formula	space group	method	shear modulus [GPa]	Young's modulus [GPa]
HfZr2Se6	P-31m	r2SCAN+rVV10	24	59
rhombohedral Mo<sub>2</sub>LiN<sub>3</sub>	#166	GGA-PBEsol	128	320
cubic NiP<sub>4</sub>F<sub>12</sub>	#217	r2SCAN+rVV10	3	8
Ta3Cr8Al	P3m1	r²SCAN	93	246
tetragonal In<sub>4</sub>MgAg<sub>2</sub>Te<sub>4</sub>Se<sub>4</sub>	#111	r2SCAN+D4	15	38
GeRuO4	Cmmm	LDA	120	312
ZrSn2Se4	Pbam	r2SCAN+rVV10	12	30
Sn6SbAs7	R-3	r²SCAN	41	104
monoclinic V<sub>3</sub>NbO<sub>10</sub>	#4	r2SCAN+U	36	78
orthorhombic Pd<sub>4</sub>Mg<sub>4</sub>LiGeSb<sub>3</sub>	#25	r2SCAN+rVV10	34	88
cubic NiCo<sub>2</sub>Fe	#225	r²SCAN	87	227
tetragonal FeNaKGeO<sub>4</sub>	#82	r2SCAN+U	38	96